Simulation summary

[DFT-HSE06] FrRb2Br3 (P-3m1, trigonal), (10-10) facet, 8.6 Å film: theoretical electronic band gap = 3.97 eV